DFT results

Q: What does LAK on r2SCAN geometries give for a Ga atom (bonded to 4 O; 3.21 Å from the defect) at an O vacancy holding one H (charge +1; as H on metal; the missing O was bonded to 3 Ga; nearest metals Ga at 1.8 Å, Ga at 2.0 Å, Ga at 2.3 Å, Ga at 3.1 Å and Ga at 3.2 Å) in amorphous form of Ga2O3 (remark: such values missed their lab check; a learned potential made the glass)?
A: The C_Q (e²qQ/h) of ⁷¹Ga is 18.2 MHz.

Task: estimate the HSE06 on r2SCAN geometries result for a Ga atom (bonded to 5 O; 3.33 Å from the defect) at an O vacancy holding one H (charge +1; as H on metal; the missing O was bonded to 2 In, 1 Ga and 1 Zn; nearest metals Ga at 1.6 Å, Zn at 2.0 Å, In at 2.2 Å, In at 2.6 Å and Zn at 3.3 Å) in InGaZnO4 quenched into the amorphous state at 3 K ps⁻¹ (remark: such values missed their lab check; a learned potential made the glass).
Answer: C_Q (e²qQ/h) of ⁷¹Ga 12.8 MHz